| Formula | Symmetry | Case | Functional | Remark | Formation energy [eV per atom] |
|---|---|---|---|---|---|
| Lu3Si7 | Cmmm | - | r²SCAN | - | -0.4 |
| Ge9Si2C | No. 156 | - | HSE | doubtful: it includes the strain energy of another functional's geometry | 0.3 |
| Ba9Te2SeC9 | P-62m | - | GGA-PBEsol | - | -0.4 |
| TaMn2In | P4/mmm | spins ferromagnetic | r²SCAN | doubtful | -0.1 |
| Mo3Cr5 | No. 123 | - | GGA-PBEsol | - | 0.1 |
| CaHfSe3 | Amm2 | - | HSE | - | -1.5 |
| InGa6As7 | No. 160 | - | MACE-MPA-0 (machine-learned potential) | - | -0.3 |
| Zr3S2Se2Te2 | No. 156 | ordered P3m1 structure with 18% unlike-atom pairs | mBEEF | doubtful: it includes the strain energy of another functional's geometry | -1.2 |
| NaCuBrI | No. 156 | - | GGA-PBEsol | - | -0.9 |
| Hf3SiO8 | No. 121 | - | SevenNet-l3i5+D3(BJ) (machine-learned potential) | - | -3.4 |
| Fe2AlGe | No. 139 | - | vdW-DF2 | doubtful: it includes the strain energy of another functional's geometry | 0.0 |
| Pd5AuBi | P4/mmm | - | GGA-PBEsol | - | -0.1 |